Computed values

- the 180° domain wall on (21-30) in wurtzite BN, an IDB* with a kink every 2½ cells, whose step moves those kinks, at +2% biaxial strain across the polar axis: r2SCAN+rVV10 lav(B), domain interior 1.583 angstrom, average length of the bonds formed by B at the domain boundary 1.577 angstrom, B mean bond length (moving domain wall, transition state) 1.573 angstrom